{"formula": "NaNi4Zn8 intermetallic", "sg": "I4/mmm, no. 139", "xc": "r²SCAN", "bulk modulus [GPa]": 106}
{"formula": "tetragonal Ag2ZnSnS4(001) on cubic ThO2(110)", "xc": "r²SCAN+rVV10", "work of separation [J/m²]": 0.929, "shortest distance across [Å]": 2.31, "interface dipole [eV]": 1.63}
{"formula": "baddeleyite-type HfO2(−111)–TiAl(101) interface", "xc": "r²SCAN+rVV10", "spacing [Å]": 1.23}
{"formula": "film of hexagonal CaIn2P2(0001) on rhombohedral Al2O3(0001)", "xc": "r²SCAN+rVV10 with HSE06 band edges", "valence offset (film less substrate) [eV]": 2.87, "conduction offset (film less substrate) [eV]": -4.19}